Calculated properties

Li4SnS4 [I-4, #82], compare: structure by RPBE → volume calculated with the RPBE functional 23.55 Å^3/atom, E_form (GGA-RPBE) -1.005 eV/atom